DFT results

Formula  Symmetry  Method  Remark  Result
NaLiWS4  Cmcm  r2SCAN+rVV10  -  magnitude of e²qQ/h at the Li site 0.026 MHz; Li NQR frequency ν_NQR (highest line) 0.014 MHz; V_zz at the W nucleus 3.98 ×10²¹ V/m²; asymmetry parameter of the electric field gradient at W 0.84
Ba4SrFe3O12  Im-3m  HSE06 hybrid DFT  -  largest absolute integrated magnetization in any Fe atomic sphere 3.13 Bohr magnetons; largest absolute integrated magnetization in any O atomic sphere 0.17 Bohr magnetons
Rh4Sn3Ge  Pm  r2SCAN meta-GGA  metallic, and in good metals electrons carry most of the heat  B/G ratio 2.70; compressional wave velocity 4.59 km s⁻¹; v_t 2.29 km s⁻¹; mean sound velocity v_m 2.56 km s⁻¹; characteristic Debye temperature Θ 292 K; minimum lattice contribution to the thermal conductivity 0.74 W/m·K
LaPtZn  P-6m2  r2SCAN meta-GGA  -  interband part of Im ε(ω) at a photon energy of 0.5 eV 48; interband part of Im ε(ω) at a photon energy of 0.75 eV 46; interband part of Im ε(ω) at a photon energy of 1 eV 54; interband part of Im ε(ω) at a photon energy of 1.25 eV 31; interband part of Im ε(ω) at a photon energy of 1.5 eV 23; interband part of Im ε(ω) at a photon energy of 2 eV 9.9
La4IrPd  P21/m  r2SCAN meta-GGA  -  Fermi-level DOS including spin-orbit effects 1.01 per eV per atom
Rb2TcIBr5  I4mm  r2SCAN+rVV10  -  mean Bader basin volume V_Bader of Rb 28.7 Å³; mean Bader basin volume V_Bader of Tc 14.1 Å³; mean Bader basin volume V_Bader of I 42.7 Å³; mean Bader basin volume V_Bader of Br 36.4 Å³
MgZrTi2N  P4/mmm  r2SCAN meta-GGA  -  CIELAB lightness L* 77; CIELAB a* -2; colour coordinate b* 2; C* (CIELAB color) 3
A-site-ordered perovskite GdCu3Fe4O12  -  HSE06 hybrid DFT  -  largest absolute integrated magnetization in any Gd atomic sphere 6.95 Bohr magnetons; largest absolute integrated magnetization in any Fe atomic sphere 3.98 Bohr magnetons
Mg5Pd  P4/mmm  r2SCAN meta-GGA  -  small-sphere absorption in water over the 400–700 nm range 9.0 μm²/μm³; small-sphere absorption in water over the 700–1350 nm range 2.1 μm²/μm³
ordered Rb0.25K0.25Na0.5Br  P2/m  r2SCAN+rVV10  -  hole effective mass at 9° from [101] 2.9 m₀; hole effective mass along [010] 3.5 m₀; hole effective mass at 11° from [10−1] 3.7 m₀
ZrFeRhSi2  I-4m2  r2SCAN meta-GGA  -  Zr 4d partial density of states at the Fermi level per eV per Zr atom 0.76; Fe 3d partial density of states at the Fermi level per eV per Fe atom 1.13; Rh 4d partial density of states at the Fermi level per eV per Rh atom 0.42; Si 3p partial density of states at the Fermi level per eV per Si atom 0.14
Cs2TcI6  Fm-3m  r2SCAN+rVV10 shifted to the HSE06 gap  -  refractive index in the long-wavelength limit 2.30; ion-clamped dielectric constant 5.30; n at 589 nm 2.89; direct absorption onset at α = 1 μm⁻¹ 2.11 eV; calculated energy difference ΔE (absorption onset minus band gap) 0.31 eV; direct absorption onset at α = 10 μm⁻¹ 2.35 eV